First-principles data

Formula, Symmetry, Case, Theory, Result
Cu3Rh4, #139, -, r2SCAN, average atomic basin volume of rhodium from Bader analysis 14.2 Å^3; average atomic basin volume of copper from Bader analysis 11.1 Å^3
Ga2NiPd3, #72, -, r2SCAN, average interband ε₂ between 800 and 2500 nm 19
Ge6La2Ti, #225, -, r2SCAN, B_0 87 GPa
Mg8RuAg2, Immm, -, r2SCAN, interband contribution to ε_2 at 3 eV 10; interband contribution to ε_2 at 5 eV 3.0
AsCCoNa3O7, #4, -, r2SCAN+U, E_f -1.8 eV/atom
alpha-B2EuO4, -, -, r2SCAN, Eu magnetic moment 6.76 μB
PPtRu, #62, -, r2SCAN, interband contribution to ε_2 at 0.5 eV 46; interband contribution to ε_2 at 0.75 eV 43; interband contribution to ε_2 at 1 eV 33; interband contribution to ε_2 at 1.25 eV 22; interband contribution to ε_2 at 1.5 eV 20; interband contribution to ε_2 at 2 eV 21
ClMoS3Se, #2, -, r2SCAN+rVV10, occupied Cl 3p band center relative to the valence band maximum -1.63 eV
Bi2Rb3SmTe6, #12, -, r2SCAN+rVV10, electron effective mass along a 0.34 m0; conduction-band effective mass along b 0.35 m0; m_e* (⊥ ab) 5.7 m0
Ba2Ir3O12Sr, #8, -, HSE06, calculated energy gap 0.3 eV
Hf4N8ScZr3, #166, -, r2SCAN, average atomic basin volume of scandium from Bader analysis 9.0 Å^3; average atomic basin volume of hafnium from Bader analysis 10.9 Å^3; average atomic basin volume of zirconium from Bader analysis 11.7 Å^3; average atomic basin volume of nitrogen from Bader analysis 12.5 Å^3
BBa2Ge2Ir2, #12, 193Ir Mössbauer spectroscopy, r2SCAN, Ir IS vs. Ir metal 0.87 mm/s
Y3Mg3IrCuAl, P-6, -, r2SCAN, G 29.8 GPa; E 77.7 GPa; Poisson ratio 0.30; calculated density 5.21 g/cm³; modulus of hydrostatic compression 65.4 GPa; universal anisotropy index A^U 1.1
C12H6N2S4, #14, -, r2SCAN+rVV10, S 3p PDOS per atom integrated over occupied states 3.8; occupied S 3p band center relative to the valence band maximum -4.18 eV
Ag3Cl2F3, Cm, -, r2SCAN, calculated energy gap 0.0 eV
Al3Au2Ca2In, #8, -, r2SCAN, Re ε_r at 633 nm wavelength 0.15; imaginary dielectric function ε_2(633 nm) 23